Computed values

- Au1 Ge1 La4 (space group Pnma): r²SCAN mean net atomic charge of La from Bader analysis 1.01 e, mean net atomic charge of Au from Bader analysis -2.12 e, mean net atomic charge of Ge from Bader analysis -1.91 e
- As4 Bi1 Sn3 (space group Cmmm): r²SCAN+rVV10 mean net atomic charge of Sn from Bader analysis 0.74 e, mean net atomic charge of Bi from Bader analysis 0.66 e, mean net atomic charge of As from Bader analysis -0.72 e
- CePO4 (space group P21/c): r²SCAN+U mean net atomic charge of Ce from Bader analysis 2.30 e, mean net atomic charge of P from Bader analysis 3.87 e, mean net atomic charge of O from Bader analysis -1.54 e
- Mg1 O24 Rh3 S6 (space group R3): r²SCAN mean net atomic charge of Mg from Bader analysis 1.80 e, mean net atomic charge of Rh from Bader analysis 1.66 e, mean net atomic charge of S from Bader analysis 4.09 e, mean net atomic charge of O from Bader analysis -1.31 e